HfS$_8$Sn$_2$Ti (space group C2/m), +3.6% biaxial strain parallel to (001), zero out-of-plane strain by HSE06 => mean nearest-neighbor separation 2.511 Å, shortest bond length from Ti to its first coordination sphere 2.454 Å, longest Ti bond length in the first coordination shell 2.520 Å
Ti2Pt3 (space group Cmcm), on the lattice of Ti2Ni3 by r2SCAN => mean nearest-neighbor separation 2.520 Å, average distance from the Pt site to its 12 nearest neighbors 2.620 Å